DFT results

Crystal & Symmetry & Functional & Result & experimental value \\
\hline
BaPb2O2Te & P21/m & r²SCAN+rVV10 & band-gap shift per unit pressure -68.7 meV/GPa; theoretical dE_g/d ln V 1.94 eV; bulk modulus 28.2 GPa & - \\
B₂O₆RbSb & Cc & r2SCAN & band-gap shift per unit pressure 126 meV/GPa; theoretical dE_g/d ln V -7.83 eV; bulk modulus 62.2 GPa & - \\
Bi2ZnPtO6 & P21/c & r2SCAN & band-gap shift per unit pressure 14.0 meV/GPa; theoretical dE_g/d ln V -1.54 eV; theoretical dE_g^dir/d ln V -1.08 eV; bulk modulus 111 GPa & - \\
AgGeInS₄ & I-4 & r2SCAN & band-gap shift per unit pressure 60.1 meV/GPa; theoretical dE_g/d ln V -2.11 eV; theoretical dE_g^dir/d ln V -1.46 eV; bulk modulus 35.1 GPa & - \\
SrCa₂Sn₃Te₆ (strontium calcium tin telluride) & C2/m & r²SCAN+rVV10 & band-gap shift per unit pressure -20.9 meV/GPa; theoretical dE_g/d ln V 0.88 eV; theoretical dE_g^dir/d ln V 0.88 eV; bulk modulus 42.0 GPa & - \\
tetragonal barium metatitanate & - & r2SCAN & band-gap shift per unit pressure 8.0 meV/GPa; theoretical dE_g/d ln V -0.92 eV; bulk modulus 115 GPa & bulk modulus 177 GPa (tetragonal, polycrystal, 293 K) \\
C₁₈H₂₀Li₂O₁₂ & P-1 & r²SCAN+rVV10 & band-gap shift per unit pressure -23.6 meV/GPa; theoretical dE_g/d ln V 0.31 eV; theoretical dE_g^dir/d ln V 1.07 eV; bulk modulus 13.3 GPa & - \\
B₆BrK₃O₁₀ & R3m & r2SCAN & band-gap shift per unit pressure 52.5 meV/GPa; theoretical dE_g/d ln V -2.89 eV; theoretical dE_g^dir/d ln V -2.89 eV; bulk modulus 55.0 GPa & - \\
C₄H₁₄CaN₂O₇ & P-1 & r²SCAN+rVV10 & band-gap shift per unit pressure 142 meV/GPa; theoretical dE_g/d ln V -2.18 eV; theoretical dE_g^dir/d ln V -1.41 eV; bulk modulus 15.3 GPa & - \\
BaGaAlS4 & P4/nbm & r²SCAN+rVV10 & band-gap shift per unit pressure 2.6 meV/GPa; theoretical dE_g/d ln V -0.10 eV; theoretical dE_g^dir/d ln V -0.59 eV; bulk modulus 36.6 GPa & - \\
B₂KO₆Sb & Cc & r2SCAN & band-gap shift per unit pressure 128 meV/GPa; theoretical dE_g/d ln V -7.18 eV; bulk modulus 55.9 GPa & - \\
F₆K₃NO₃Si & P6₃/mmc & r2SCAN & band-gap shift per unit pressure 18.2 meV/GPa; theoretical dE_g/d ln V -0.47 eV; theoretical dE_g^dir/d ln V -0.47 eV; bulk modulus 25.9 GPa & - \\
BF₅Mn & C2/c & r²SCAN+U & band-gap shift per unit pressure -27.1 meV/GPa; theoretical dE_g/d ln V 0.49 eV; theoretical dE_g^dir/d ln V 0.75 eV; logarithmic volume derivative of the magnetic moment 0.01; bulk modulus 18.2 GPa & - \\
B₂Ba₂O₆Zn & C2/m & r2SCAN & band-gap shift per unit pressure 63.9 meV/GPa; theoretical dE_g/d ln V -4.43 eV; theoretical dE_g^dir/d ln V -4.43 eV; bulk modulus 69.3 GPa & - \\
AgH₃C₅O₃S & P-1 & r2SCAN & band-gap shift per unit pressure 14.9 meV/GPa; theoretical dE_g/d ln V -0.23 eV; theoretical dE_g^dir/d ln V 0.33 eV; bulk modulus 15.4 GPa & - \\
YRhO₃ (yttrium rhodium oxide) & Pnma & r2SCAN & band-gap shift per unit pressure 5.3 meV/GPa; theoretical dE_g/d ln V -1.06 eV; theoretical dE_g^dir/d ln V -1.06 eV; bulk modulus 201 GPa & - \\
SrAgGaF6 & P-31c & r2SCAN & band-gap shift per unit pressure -32.1 meV/GPa; theoretical dE_g/d ln V 1.09 eV; theoretical dE_g^dir/d ln V 1.09 eV; bulk modulus 33.9 GPa & - \\
K3NiO2 & P41212 & r2SCAN & band-gap shift per unit pressure -15.8 meV/GPa; theoretical dE_g/d ln V 0.39 eV; theoretical dE_g^dir/d ln V 0.24 eV; logarithmic volume derivative of the magnetic moment 0.22; bulk modulus 25.0 GPa & - \\
C₂₈H₄₀NiO₂P₂ & P-1 & r²SCAN+rVV10 & band-gap shift per unit pressure 43.9 meV/GPa; theoretical dE_g/d ln V -0.41 eV; theoretical dE_g^dir/d ln V -0.38 eV; bulk modulus 9.3 GPa & - \\
C4H10CdN6OS2 & P2/c & r²SCAN+rVV10 & band-gap shift per unit pressure -184 meV/GPa; theoretical dE_g/d ln V 2.92 eV; theoretical dE_g^dir/d ln V 2.46 eV; bulk modulus 15.9 GPa & - \\
In₄SnS₄ (indium tin sulfide) & Pa-3 & r²SCAN+rVV10 & band-gap shift per unit pressure 104 meV/GPa; theoretical dE_g/d ln V -3.42 eV; theoretical dE_g^dir/d ln V -3.42 eV; bulk modulus 32.8 GPa & - \\
Li2TlAlSe4 & I-4 & r²SCAN+rVV10 & band-gap shift per unit pressure 37.3 meV/GPa; theoretical dE_g/d ln V -1.38 eV; theoretical dE_g^dir/d ln V -1.38 eV; bulk modulus 37.0 GPa & - \\
ADP (monoammonium phosphate) & I-42d & r2SCAN & band-gap shift per unit pressure 141 meV/GPa; theoretical dE_g/d ln V -4.60 eV; theoretical dE_g^dir/d ln V -4.74 eV; bulk modulus 32.6 GPa & bulk modulus 26.5 GPa (tetragonal, single crystal, 293 K, Reuss value from single-crystal elastic constants) \\
InSbS4 & P2/m & r²SCAN+rVV10 & band-gap shift per unit pressure -23.0 meV/GPa; theoretical dE_g/d ln V 0.58 eV; theoretical dE_g^dir/d ln V -0.74 eV; bulk modulus 25.1 GPa & - \\